Computed values

NaLaAu$_{2}$As$_{2}$ (Pnnm, No. 58) was studied in r²SCAN+rVV10, where its shear elastic modulus equals 35 GPa and its tensile modulus equals 91 GPa.

SnCoMgCaS4 (P21/m) was studied in r2SCAN, where its calculated band gap equals 1.14 eV.

A (1 1 -3) slab of AgMn$_{2}$AlTe$_{4}$ (C2, No. 5) was studied in r²SCAN+rVV10 (remark: may be polar), where its γ$_{surf}$ equals 0.50 J/m².

HgNbSe$_{3}$ (P2$_{1}$, No. 4) was studied in r²SCAN+rVV10, where its magnetization M equals 0.00 μB/atom.

Within r2SCAN, a (1 1 0) slab of Hf$_{10}$MnSb$_{5}$ (I422, No. 97) is found to have a γ$_{surf}$ of 1.50 J/m².

Cu4VO4 (P21/m) was studied in r²SCAN+U, where its enthalpy of formation equals -1.16 eV/atom.

Within r2SCAN, TiSi2N4 (Fd-3m) is found to have a bulk modulus of 281 GPa.

Within r2SCAN, a (1 1 2) slab of SrLa$_{3}$Y$_{3}$HfO$_{12}$ (P1, No. 1) is found to have a γ$_{surf}$ of 1.18 J/m².

Within r2SCAN, W$_{5}$AuBi (P2/m, No. 10) is found to have a D$_{calc}$ of 16.85 g/cm^3, a formation energy with respect to competing phases of 71 meV/atom, a cohesive energy per atom of 6.44 eV/atom and a density of states at the Fermi energy of 0.42 per eV per atom.

Cu$_{5}$MnO$_{4}$ (P4/mmm, No. 123) was studied in r²SCAN+U, where its D$_{calc}$ equals 5.61 g/cm^3, its formation energy with respect to competing phases equals 220 meV/atom and its density of states at the Fermi energy equals 0.18 per eV per atom.

Within r²SCAN+U, a (11-26) slab of α-iron(III) fluoride is found to have a γ$_{surf}$ of 0.77 J/m².

Within r²SCAN+rVV10, Ge3As6S (C2/m) is found to have a V/N of 25.0 Å³/atom.

SrSi6 (Cmcm) was studied in r2SCAN, where its shear elastic modulus equals 54 GPa and its tensile modulus equals 132 GPa.

Ba$_{3}$RuO$_{5}$ (P2$_{1}$/m, No. 11) was studied in r2SCAN (remark: the magnetic order is undecided), where its largest atomic magnetic moment equals 1.13 Bohr magnetons, its magnetization equals 0.15 T, its absolute DOS spin polarization at E$_{F}$ equals 100 % and its FM stabilisation energy against the most favourable competing order equals 0.0 meV per magnetic atom.

Within r2SCAN, Li$_{2}$CdGe (Fm-3m, No. 225) is found to have a D$_{calc}$ of 5.08 g/cm^3, a formation energy with respect to competing phases of 77 meV/atom, a cohesive energy per atom of 2.28 eV/atom and a density of states at the Fermi energy of 0.32 per eV per atom.

Within r2SCAN, a (21-30) slab of hexagonal barium titanium sulfide (P6$_{3}$cm, No. 185) is found to have a γ$_{surf}$ of 0.42 J/m².